{"compound": "rutile germanium dioxide", "space_group": "No. 136", "system": "Ni_Ge defect, charge -2, spin 1, about D2h symmetry, nucleus: Ge with 6 O at 1.80 to 1.93 Å, 3.43 Å from the atom with the most spin, mean of 4 alike", "method": "HSE", "⁷³Ge quadrupolar coupling constant [MHz]": 34.2, "asymmetry parameter η": 0.58, "N↑ − N↓ in the atom's Voronoi cell [electrons]": 0.002, "net s-electron spin within the atom's projector augmented-wave sphere [electrons]": 0.001, "l = 1 component of the spin population in the atom's PAW sphere [electrons]": 0.001}